First-principles data

Crystal; System; Method; Remark; ΔEB(F 1s) + Φ(adsorbate-free surface), relative to the average over 6 F bonded to C in gaseous C4F6 [eV]
O-precovered Ru(0001) (0.25 ML, hcp sites, 2×2); "F atom (bonded to C; one of 6 alike) of intact adsorbed hexafluorobutadiene, surface concentration Γ = 0.99 nm⁻²"; RPBE ΔSCF on r2SCAN+rVV10 geometries; "not checked against measurements; at best metastable, as a reacted form is lower; a bond of the surface opens"; -3.87